Simulation summary

Calculations on the P_Se–Nb_W pair in 2H-tungsten diselenide (P63/mmc) (2H polytype, at the measured lattice, charge 0) with r²SCAN (remark: such values missed their lab check, which had only other elements) yield a Se 3d core-electron binding energy shift ΔCEBE referenced to defect-free bulk (initial-state model, mean of 2 atoms at a distance of 4.2 Å from the defect centre) of -0.10 eV, a W 4f core-electron binding energy shift ΔCEBE referenced to defect-free bulk (initial-state model, mean of 2 atoms at a distance of 4.2 Å from the defect centre) of -0.14 eV and a Se 3d binding energy shift relative to defect-free bulk in the initial-state approximation (single atom 4.8 Å from the defect centre) of -0.15 eV.